DFT results

According to hybrid DFT (HSE06), a P dopant on an O site in rutile titanium dioxide (P4_2/mnm) (using elemental reference phases for the atomic chemical potentials) (remark: an unsure finite-size correction; not checked against measurements) has a ΔHf (EF = E_VBM + Eg/2) of -4.00 eV, a favoured charge state with the Fermi energy at the middle of the band gap of 7 e and a defect formation energy at the valence band maximum (q = +7) of -15.93 eV. At the r2SCAN+rVV10 with HSE06 band edges level, a La dopant on an Al site in ordered In0.75Al0.25As (P-43m) (ordered alloy, chemical potentials referenced to the elemental phases) (remark: not converged with the cell's size; not checked against measurements) shows a ΔHf (EF = E_VBM + Eg/2) of -0.46 eV and a favoured charge state with the Fermi energy at the middle of the band gap of 0.00 e. According to rev-vdW-DF2 with HSE06 band edges, an interstitial H atom in ordered InAs0.25P0.75 (P-43m) (ordered alloy, chemical potentials referenced to the elemental phases) (remark: a lower state may be missing; not checked against measurements) has a ΔHf (EF = E_VBM + Eg/2) of 0.84 eV and a favoured charge state with the Fermi energy at the middle of the band gap of 1 e. According to rev-vdW-DF2 with HSE06 band edges, an interstitial C atom in 3R-molybdenum disulphide (using elemental reference phases for the atomic chemical potentials) (remark: a lower state may be missing; not checked against measurements) has a ΔHf (EF = E_VBM + Eg/2) of 3.75 eV and a favoured charge state with the Fermi energy at the middle of the band gap of 0.00 e. According to hybrid DFT (HSE06), a Hf dopant on a Ge site in ordered GeSe0.75S0.25 (P-1) (ordered alloy, Wyckoff site 2i with 1 S and 2 Se neighbors at an average distance of 2.53 Å, chemical potentials of the pure elements) (remark: a lower state may be missing; a hybrid suits this metal reservoir poorly; not checked against measurements) has a ΔHf (EF = E_VBM + Eg/2) of -1.07 eV, a favoured charge state with the Fermi energy at the middle of the band gap of 2 e, a defect formation energy at the valence band maximum (q = +2) of -2.54 eV, a defect formation energy at the valence band maximum (q = +1) of -1.76 eV and a defect formation energy at the valence band maximum (q = 0) of -0.74 eV. At the r2SCAN+rVV10 with HSE06 band edges level, an interstitial Cl atom in 2H-molybdenum diselenide (using elemental reference phases for the atomic chemical potentials) (remark: a lower state may be missing; not converged with the cell's size; not checked against measurements) shows a ΔHf (EF = E_VBM + Eg/2) of 1.95 eV and a favoured charge state with the Fermi energy at the middle of the band gap of -1 e. At the r2SCAN with HSE06 band edges level, a Ru dopant on an Al site in sapphire (aluminum oxide) (at the chemical-potential limit giving the lowest formation energy, Δμ(Ru) = 0 eV, Δμ(Al) = -5.57 eV (elemental references)) (remark: not checked against measurements) shows a ΔHf (EF = E_VBM + Eg/2) of 1.51 eV. According to rev-vdW-DF2 with HSE06 band edges, a Hf dopant on a Zn site in zinc telluride (ZnTe) (F-43m) (using elemental reference phases for the atomic chemical potentials) (remark: not checked against measurements) has a ΔHf (EF = E_VBM + Eg/2) of 1.73 eV and a favoured charge state with the Fermi energy at the middle of the band gap of 1 e. At the rev-vdW-DF2 with HSE06 band edges level, Mo on Zr's site in ZrO2 (P42/nmc) (with the pure elements as reservoirs) (remark: not checked against measurements) shows a ΔHf (EF = E_VBM + Eg/2) of 5.22 eV and a favoured charge state with the Fermi energy at the middle of the band gap of 2 e. At the r2SCAN with HSE06 band edges level, interstitial Ru in rutile GeO2 (P42/mnm) (with the pure elements as reservoirs) (remark: a lower state may be missing; not checked against measurements) shows a ΔHf (EF = E_VBM + Eg/2) of 4.35 eV and a favoured charge state with the Fermi energy at the middle of the band gap of 2 e. According to r2SCAN with HSE06 band edges, an Ir dopant on a Ta site in B-tantala (using elemental reference phases for the atomic chemical potentials) (remark: not checked against measurements) has a ΔHf (EF = E_VBM + Eg/2) of 9.02 eV and a favoured charge state with the Fermi energy at the middle of the band gap of -1 e. According to rev-vdW-DF2 with HSE06 band edges, an Ag dopant on an Al site in CuAu-ordered Ga0.5Al0.5As (P-4m2) (ordered alloy, chemical potentials referenced to the elemental phases) (remark: not checked against measurements) has a ΔHf (EF = E_VBM + Eg/2) of 2.57 eV and a favoured charge state with the Fermi energy at the middle of the band gap of -1 e. At the rev-vdW-DF2 with HSE06 band edges level, a Co dopant on an In site in wurtzite indium nitride (P6_3mc) (using elemental reference phases for the atomic chemical potentials) (remark: an unsure finite-size correction; not checked against measurements) shows a ΔHf (EF = E_VBM + Eg/2) of 0.99 eV and a favoured charge state with the Fermi energy at the middle of the band gap of 2 e. According to hybrid DFT (HSE06), Gd on Ga's site in alpha-Ga2O3 (R-3c) (with the pure elements as reservoirs) (remark: the guest's 4f shell is frozen; not checked against measurements) has a ΔHf (EF = E_VBM + Eg/2) of -2.51 eV, a favoured charge state with the Fermi energy at the middle of the band gap of 0.00 e, a defect formation energy at the valence band maximum (q = +2) of -3.41 eV, a defect formation energy at the valence band maximum (q = +1) of -3.01 eV and a defect formation energy at the valence band maximum (q = 0) of -2.51 eV. According to hybrid DFT (HSE06), a Nb dopant on a Si site in zircon (ZrSiO4) (using elemental reference phases for the atomic chemical potentials) (remark: a hybrid suits this metal reservoir poorly; not checked against measurements) has a ΔHf (EF = E_VBM + Eg/2) of 1.89 eV, a favoured charge state with the Fermi energy at the middle of the band gap of 1 e, a defect formation energy at the valence band maximum (q = +1) of -1.33 eV, a defect formation energy at the valence band maximum (q = 0) of 3.42 eV and a defect formation energy at the valence band maximum (q = -1) of 9.01 eV. At the hybrid DFT (HSE06) level, an Ir dopant on a Si site in 4H-silicon carbide (Wyckoff 2b, 4 × C at ⟨d⟩ = 1.89 Å, all Δμ = 0 relative to the elements) (remark: a hybrid suits this metal reservoir poorly; not checked against measurements) shows a ΔHf (EF = E_VBM + Eg/2) of 4.56 eV, a favoured charge state with the Fermi energy at the middle of the band gap of 1 e, a defect formation energy at the valence band maximum (q = +1) of 2.99 eV, a defect formation energy at the valence band maximum (q = 0) of 4.76 eV, a defect formation energy at the valence band maximum (q = -1) of 7.08 eV and a defect formation energy at the valence band maximum (q = -2) of 9.85 eV. At the hybrid DFT (HSE06) level, an interstitial Mg atom in CdI2-type hafnium disulfide (using elemental reference phases for the atomic chemical potentials) (remark: a lower state may be missing; not checked against measurements) shows a ΔHf (EF = E_VBM + Eg/2) of -2.62 eV, a favoured charge state with the Fermi energy at the middle of the band gap of 2 e and a defect formation energy at the valence band maximum (q = +2) of -4.45 eV. According to r2SCAN with HSE06 band edges, an interstitial H atom in ordered Hf0.5Zr0.5O2 (P2_1) (ordered alloy, chemical potentials referenced to the elemental phases) (remark: a lower state may be missing; not checked against measurements) has a ΔHf (EF = E_VBM + Eg/2) of 0.25 eV and a favoured charge state with the Fermi energy at the middle of the band gap of 1 e. At the rev-vdW-DF2 with HSE06 band edges level, an interstitial Cl atom in 3C-gallium phosphide (using elemental reference phases for the atomic chemical potentials) (remark: a lower state may be missing; not checked against measurements) shows a ΔHf (EF = E_VBM + Eg/2) of 2.11 eV and a favoured charge state with the Fermi energy at the middle of the band gap of 1 e. At the r2SCAN with HSE06 band edges level, a W dopant on a Hf site in monoclinic hafnia (P2_1/c) (using elemental reference phases for the atomic chemical potentials) (remark: not checked against measurements) shows a ΔHf (EF = E_VBM + Eg/2) of 5.60 eV and a favoured charge state with the Fermi energy at the middle of the band gap of 1 e. At the hybrid DFT (HSE06) level, an interstitial F atom in wurtzite beryllium oxide (using elemental reference phases for the atomic chemical potentials) (remark: a lower state may be missing; not checked against measurements) shows a ΔHf (EF = E_VBM + Eg/2) of 2.09 eV, a favoured charge state with the Fermi energy at the middle of the band gap of -1 e, a defect formation energy at the valence band maximum (q = +1) of 0.27 eV and a defect formation energy at the valence band maximum (q = -1) of 6.87 eV. At the hybrid DFT (HSE06) level, a Sc dopant on a Sn site in α-tin monoxide (P4/nmm) (using elemental reference phases for the atomic chemical potentials) (remark: an unsure finite-size correction; a hybrid suits this metal reservoir poorly; not checked against measurements) shows a ΔHf (EF = E_VBM + Eg/2) of -3.71 eV, a favoured charge state with the Fermi energy at the middle of the band gap of 1 e and a defect formation energy at the valence band maximum (q = +1) of -3.88 eV. At the hybrid DFT (HSE06) level, an Ir dopant on a Si site in alpha-silicon nitride (6c site, 4 nitrogen neighbours, average distance 1.74 Å, chemical potentials fixed at the pure-element values) (remark: a hybrid suits this metal reservoir poorly; not checked against measurements) shows a ΔHf (EF = E_VBM + Eg/2) of 7.14 eV, a favoured charge state with the Fermi energy at the middle of the band gap of 0.00 e, a defect formation energy at the valence band maximum (q = +1) of 4.99 eV, a defect formation energy at the valence band maximum (q = 0) of 7.14 eV, a defect formation energy at the valence band maximum (q = -1) of 10.34 eV and a defect formation energy at the valence band maximum (q = -2) of 14.63 eV. According to rev-vdW-DF2 with HSE06 band edges, a C dopant on a B site in cubic boron nitride (using elemental reference phases for the atomic chemical potentials) (remark: not checked against measurements) has a ΔHf (EF = E_VBM + Eg/2) of 4.38 eV and a favoured charge state with the Fermi energy at the middle of the band gap of 1 e. At the r2SCAN with HSE06 band edges level, Na on Te's site in alpha-TeO2 (P41212) (with the pure elements as reservoirs) (remark: not checked against measurements) shows a ΔHf (EF = E_VBM + Eg/2) of -0.48 eV and a favoured charge state with the Fermi energy at the middle of the band gap of -3 e. At the rev-vdW-DF2 with HSE06 band edges level, a Sc dopant on a Zn site in indium gallium zinc oxide (ZnInGaO4) (R3m) (using elemental reference phases for the atomic chemical potentials) (remark: not checked against measurements) shows a ΔHf (EF = E_VBM + Eg/2) of -5.82 eV and a favoured charge state with the Fermi energy at the middle of the band gap of 1 e. According to r2SCAN+rVV10 with HSE06 band edges, a Ti dopant on a Ge site in alpha-germanium selenide (Pnma) (using elemental reference phases for the atomic chemical potentials) (remark: not checked against measurements) has a ΔHf (EF = E_VBM + Eg/2) of -0.95 eV and a favoured charge state with the Fermi energy at the middle of the band gap of 0.00 e. At the r2SCAN+rVV10 with HSE06 band edges level, a Li dopant on a Cd site in wurtzite cadmium selenide (P6_3mc) (using elemental reference phases for the atomic chemical potentials) (remark: not checked against measurements) shows a ΔHf (EF = E_VBM + Eg/2) of -0.23 eV and a favoured charge state with the Fermi energy at the middle of the band gap of -1 e. According to rev-vdW-DF2 with HSE06 band edges, a Ru dopant on a Cd site in wurtzite cadmium sulphide (using elemental reference phases for the atomic chemical potentials) (remark: not checked against measurements) has a ΔHf (EF = E_VBM + Eg/2) of 2.90 eV and a favoured charge state with the Fermi energy at the middle of the band gap of 1 e. At the r2SCAN+rVV10 with HSE06 band edges level, an interstitial Al atom in trigonal tellurium (using elemental reference phases for the atomic chemical potentials) (remark: an unsure finite-size correction; a lower state may be missing; not checked against measurements) shows a ΔHf (EF = E_VBM + Eg/2) of 0.70 eV and a favoured charge state with the Fermi energy at the middle of the band gap of 1 e. At the hybrid DFT (HSE06) level, Mg on Al's site in α-AlF3 (R-3c) (with the pure elements as reservoirs) (remark: a lower state may be missing; not checked against measurements) shows a ΔHf (EF = E_VBM + Eg/2) of 1.91 eV, a favoured charge state with the Fermi energy at the middle of the band gap of -1 e, a defect formation energy at the valence band maximum (q = +1) of 5.38 eV, a defect formation energy at the valence band maximum (q = 0) of 5.95 eV and a defect formation energy at the valence band maximum (q = -1) of 7.17 eV. At the hybrid DFT (HSE06) level, an Au dopant on a Ge site in alpha-germanium telluride (R3m) (using elemental reference phases for the atomic chemical potentials) (remark: not checked against measurements) shows a ΔHf (EF = E_VBM + Eg/2) of -0.11 eV, a favoured charge state with the Fermi energy at the middle of the band gap of -1 e and a defect formation energy at the valence band maximum (q = -1) of 0.26 eV.